Formula, Space group, System, Functional, Remark, Solute-vacancy binding energy (positive if they attract) [eV]
tetragonal WSi2, I4/mmm, "vacancy-assisted Pd migration, replacing silicon, with a silicon-site vacancy as its partner", r2SCAN, not checked against measurements; may not be converged with the cell's size, -0.32
cubic RuTi, Pm-3m, "vacancy-assisted Si migration, replacing ruthenium, with a ruthenium-site vacancy as its partner", r2SCAN, not checked against measurements; a structure wasn't relaxed in its final electronic state, 0.30
cubic Mo3Si, Pm-3n, "vacancy-assisted In migration, replacing molybdenum, with a molybdenum-site vacancy as its partner", RPBE on r²SCAN geometries, not checked against measurements, 1.62
RuAl, Pm-3m, "Cr migration by the vacancy mechanism, on Al's site, paired with a vacancy of Al", RPBE on r²SCAN geometries, not checked against measurements; the vacancy wasn't relaxed in its final electronic state; in the lowest pair an atom of Ru has filled the Al vacancy and left its own site empty, 0.01
cubic CoSi2, Fm-3m, "vacancy-assisted Pd migration, begun from Pd on an Si site and an Si vacancy, lowest pair configuration with Pd relocated to an Co site", PBEsol on r²SCAN geometries, not checked against measurements; a structure wasn't relaxed in its final electronic state; the host rearranges differently round the pair and the lone vacancy, 0.87
trigonal Ni2Al3, P-3m1, "vacancy-assisted Mn migration, replacing aluminum, with an aluminum-site vacancy as its partner", optB86b-vdW on r²SCAN geometries, not checked against measurements, 0.04
hexagonal MoP, P-6m2, "vacancy-assisted Ni migration, replacing phosphorus, with a phosphorus-site vacancy as its partner", optB86b-vdW on r²SCAN geometries, not checked against measurements, -0.02
hexagonal HfB2, P6/mmm, "vacancy-assisted Sn migration, replacing hafnium, with a hafnium-site vacancy as its partner", RPBE on r²SCAN geometries, not checked against measurements; may not be converged with the cell's size, 0.53